{"compound": "MgSc2Ru4Al", "space_group": "P4/mmm", "system": "neutral Ru vacancy, 32-atom cell", "method": "HSE", "density of states within about 0.4 eV of the Fermi level [states/eV per atom]": 0.624}
{"compound": "platinum diselenide", "space_group": "Pa-3", "method": "GGA-PBEsol", "density of states within about 0.4 eV of the Fermi level [states/eV per atom]": 0.590, "shear modulus (Hill average) [GPa]": 38.08, "Young's modulus (Hill average) [GPa]": 104.1, "elastic constant C11 [GPa]": 180.7, "elastic constant C12 [GPa]": 104.1, "elastic constant C44 [GPa]": 37.95}
{"compound": "YRu2Zn2C", "space_group": "P4/mmm", "method": "r²SCAN", "density of states within about 0.4 eV of the Fermi level [states/eV per atom]": 0.445}
{"compound": "BaPtZn", "space_group": "P63/mmc", "system": "indium atom occupying a zinc lattice site, substituted fraction x = 1/12", "method": "optB88-vdW", "density of states within about 0.4 eV of the Fermi level [states/eV per atom]": 0.468}
{"compound": "TiIr4Zn2Ga", "space_group": "P4/mmm", "method": "r2SCAN+SOC", "density of states within about 0.4 eV of the Fermi level [states/eV per atom]": 0.200}
{"compound": "Sc4InBiN2", "space_group": "P-6m2", "method": "r2SCAN+SOC", "density of states within about 0.4 eV of the Fermi level [states/eV per atom]": 0.472}
{"compound": "TaNb3AsP3", "space_group": "Cm", "method": "HISS", "density of states within about 0.4 eV of the Fermi level [states/eV per atom]": 0.127}
{"compound": "Ca2Pt3Cu", "space_group": "R-3m", "system": "neutral calcium-on-platinum antisite defect, supercell size: 24 atoms", "method": "r²SCAN", "density of states within about 0.4 eV of the Fermi level [states/eV per atom]": 0.400}
{"compound": "Sc3NiGa3Si2", "space_group": "P31m", "system": "neutral vacant gallium site, supercell size: 27 atoms", "method": "LDA", "density of states within about 0.4 eV of the Fermi level [states/eV per atom]": 0.440}
{"compound": "Sn7Ge9", "space_group": "Cm", "system": "neutral Ge vacancy (site 3 of 9), 48-atom cell", "method": "GGA-PBEsol", "density of states within about 0.4 eV of the Fermi level [states/eV per atom]": 0.187}
{"compound": "Y2CoNiB2N2", "space_group": "P-4m2", "method": "LDA", "density of states within about 0.4 eV of the Fermi level [states/eV per atom]": 0.322}
{"compound": "SrMgPdSi2", "space_group": "I-4m2", "system": "neutral Pd vacancy, 25-atom cell", "method": "TM", "density of states within about 0.4 eV of the Fermi level [states/eV per atom]": 0.336}
{"compound": "Cu3Au-type MnPt3", "system": "iridium atom occupying a platinum lattice site, substituted fraction x = 1/24", "method": "HISS", "density of states within about 0.4 eV of the Fermi level [states/eV per atom]": 0.396, "spin polarisation near the Fermi level [%]": 8.58, "largest spin moment on one atom [μB]": 4.408}
{"compound": "V2NiSi2", "space_group": "C2/m", "system": "Cu substituting for Ni, 1 in 6", "method": "r²SCAN", "density of states within about 0.4 eV of the Fermi level [states/eV per atom]": 0.598}
{"compound": "Sc6Ru5Ge", "space_group": "Immm", "method": "GGA-PBEsol", "density of states within about 0.4 eV of the Fermi level [states/eV per atom]": 0.457}
{"compound": "Ca2Pt2In", "space_group": "C2/c", "method": "GGA-PBEsol", "density of states within about 0.4 eV of the Fermi level [states/eV per atom]": 0.382, "shear modulus (Hill average) [GPa]": 31.90, "Young's modulus (Hill average) [GPa]": 84.12, "Poisson's ratio (Hill average)": 0.319, "longitudinal speed of sound in a polycrystal [km/s]": 3.692, "transverse speed of sound in a polycrystal [km/s]": 1.905}
{"compound": "MgSc4Ag5", "space_group": "P4/mmm", "system": "hafnium atom occupying a scandium lattice site (site 2 of 2), substituted fraction x = 1/16", "method": "r2SCAN+D3(BJ)", "density of states within about 0.4 eV of the Fermi level [states/eV per atom]": 0.759}
{"compound": "ordered Sr0.5Ca0.5Ag", "space_group": "P4/mmm", "method": "HSE", "density of states within about 0.4 eV of the Fermi level [states/eV per atom]": 0.607}
{"compound": "TiPd2", "space_group": "I4/mmm", "method": "SOGGA", "density of states within about 0.4 eV of the Fermi level [states/eV per atom]": 0.644}
{"compound": "Ru2CoNi", "space_group": "P-6m2", "method": "r²SCAN", "density of states within about 0.4 eV of the Fermi level [states/eV per atom]": 1.069, "spin polarisation near the Fermi level [%]": 12.79, "largest spin moment on one atom [μB]": 1.699}
{"compound": "HfZrTiPtAu2Al3", "space_group": "Pm", "method": "r2SCAN-L", "density of states within about 0.4 eV of the Fermi level [states/eV per atom]": 0.471}
{"compound": "La4RhIn", "space_group": "C2/c", "method": "optB88-vdW", "density of states within about 0.4 eV of the Fermi level [states/eV per atom]": 1.099}
{"compound": "YRhSb", "space_group": "F-43m", "system": "lutetium atom occupying an yttrium lattice site, substituted fraction x = 1/8", "method": "r²SCAN", "density of states within about 0.4 eV of the Fermi level [states/eV per atom]": 0.857}
{"compound": "TaNi3", "space_group": "Pm-3n", "system": "Nb substituting for Ta, 1 in 8", "method": "r2SCAN+SOC", "density of states within about 0.4 eV of the Fermi level [states/eV per atom]": 0.837}